O_i near the SiO2/4H-SiC interface, polar (0001) and (000-1) faces, d = 0.3 Å into 4H-SiC, interface 1, 4H-SiC (0001) (Si face)/SiO2, q = 0: bonded to 1 C + 1 Si, q = -2: bonded to 2 Si / r²SCAN (remark: one site in one model; shallow levels aren't counted; the defect moves or rebonds away from this site; its depth differs with its charge) / stable charge with the Fermi level at the VBM of 4H-SiC 0.00 e / stable charge with the Fermi level at the CBM of 4H-SiC -2 e